B2 cobalt monosilicide, spin-paired calculation | WC (remark: doubtful: it includes the strain energy of another functional's geometry) | energy relative to the ferromagnetically initialized state: 11.89 meV per Co atom
Nb$_{2}$CoAl$_{4}$ in Cm, ferromagnetic (010) sheets with alternating magnetization | r²SCAN+rVV10 (remark: doubtful: it includes the strain energy of another functional's geometry) | energy relative to the ferromagnetically initialized state: -9.95 meV per Co atom
LaCoGe in P4/nmm, spin-paired calculation | HSE06 (remark: doubtful: it includes the strain energy of another functional's geometry) | energy relative to the ferromagnetically initialized state: 505.1 meV per Co atom
Sc$_{5}$Co$_{4}$Sb in P4/mmm, spin-paired calculation | LDA (remark: doubtful: it includes the strain energy of another functional's geometry) | energy relative to the ferromagnetically initialized state: -1.37 meV per Co atom
NbCo$_{5}$ in Cmmm, ferromagnetic (100) sheets with alternating magnetization | r2SCAN (remark: doubtful: it includes the strain energy of another functional's geometry) | energy relative to the ferromagnetically initialized state: 249.4 meV per Co atom
MgCo6GaC2 in Fm-3m, spins alternating (111) planes | WC (remark: doubtful: it includes the strain energy of another functional's geometry) | energy relative to the ferromagnetically initialized state: 1.06 meV per Co atom
Co2Al5 in R-3m, spins alternating (11-20) planes | r2SCAN (remark: doubtful: it includes the strain energy of another functional's geometry) | energy relative to the ferromagnetically initialized state: 17.56 meV per Co atom
CoGaB2O6 in R-3, spins alternating (10-10) planes | SOGGA11 (remark: doubtful: it includes the strain energy of another functional's geometry) | energy relative to the ferromagnetically initialized state: -799.1 meV per Co atom
ScCoC in P4$_{2}$/mmc, spin-paired calculation | LDA (remark: doubtful: it includes the strain energy of another functional's geometry) | energy relative to the ferromagnetically initialized state: -1.31 meV per Co atom
WCo2 in Fd-3m, no spin | r2SCAN (remark: doubtful: it includes the strain energy of another functional's geometry) | energy relative to the ferromagnetically initialized state: 118.5 meV per Co atom
Hf$_{2}$CoIn in P4/mmm, spin-paired calculation | r²SCAN-L (remark: doubtful: it includes the strain energy of another functional's geometry) | energy relative to the ferromagnetically initialized state: 304.3 meV per Co atom
La$_{2}$CoO$_{4}$ in Cmce, spin-paired calculation | TM (remark: doubtful: it includes the strain energy of another functional's geometry) | energy relative to the ferromagnetically initialized state: 341.9 meV per Co atom